Crystal; Space group; System; Method; Remark; Segregation energy at the site closest to the fault plane (negative = bound) [eV]; Minimum segregation energy among sites near the fault, negative if attractive [eV]
Ag; Fm-3m; Ni on Ag's site at the top of the slip by 1/6[11-2] on (111); RPBE on r2SCAN geometries; not checked against measurements; 0.025; -0.001